## B2 cesium iodide, at 1 GPa
PBEsol results
calculated band gap Eg: 3.90 eV
measured: CsI (Pm-3m) at ambient pressure: band gap = 6.0 eV

## ordered GaP0.8As0.2 (R3m, no. 160)
PET-OMat-S (machine-learned potential) results
enthalpy of formation: -0.40 eV per atom

## SrLaO4 (Cm, no. 8), +1.5% biaxial strain in the (100) plane
PBEsol results
remark: doubtful: the average over energy may be far from the value at the Fermi level itself, and can even change the other way
N(E) within ~0.2 eV of EF: 1.100 states/eV per atom

## ordered Ba0.5Ca0.5 (Cmmm, no. 65), on the lattice of BaSr
r²SCAN results
remark: without LO-TO splitting
top zone-centre optical mode: 93 cm^-1

## Rb3RhF6 (R-3, no. 148)
LDA results
mean clamped-ion dielectric constant: 2.474
long-wavelength index of refraction (isotropic average): 1.573
linear birefringence (e-ray index minus o-ray index): 0.003

## NaCd2AlS4 (I-42m, no. 121)
vdW-DF3-opt2 results
cell volume per atom: 24.0 Å³/atom

## ordered BaRhSi1.5Ge1.5 (C2, no. 5), -2.25% uniaxial strain along [001], other dimensions held
PBEsol results
remark: without LO-TO splitting
top zone-centre optical mode: 362 cm^-1

## BaSrSb (P4/nmm, no. 129)
PET-OMat-S (machine-learned potential) results
Hill-averaged shear modulus GH: 13.84 GPa
Hill Young's modulus EH: 35.15 GPa
C11: 41.40 GPa
C12: 15.08 GPa
C13: 16.10 GPa
C33: 53.46 GPa

## ordered Sn0.75Ge0.25Se (Cm, no. 8)
PBEsol results
lattice constant a: 15.82 Å
cell parameter along the b axis: 3.830 Å
c: 11.23 Å
density ρ: 5.080 g cm⁻³
mean nearest-neighbour (NN) spacing: 2.658 Å
angle between the a and c axes of the conventional cell: 134.4 deg

## CdLaPt2Al2 (P-3m1, no. 164)
r²SCAN+SOC results
N(E) within ~0.2 eV of EF: 0.430 states/eV per atom

## Pd (Fm-3m)
r²SCAN results
C44: 62.76 GPa
Voigt-Reuss-Hill Poisson ratio ν_VRH: 0.396
aggregate compressional wave velocity VP: 4.520 km/s
vt (polycrystal): 1.873 km/s
θD from the mean sound velocity: 255.8 K
measured: C44 = 71.7 GPa (fcc, 298 K), Poisson's ratio = 0.39 (fcc, 298 K, annealed), longitudinal speed of sound = 4.57 km/s (ultrasonic), transverse speed of sound = 1900 m/s (fcc), Debye temperature = 270 K (resistivity, high-temperature value, from about a third of theta to theta)

## Zn2GeSiBiSb3 (P1, no. 1)
r²SCAN+SOC results
calculated band gap Eg: 0.00 eV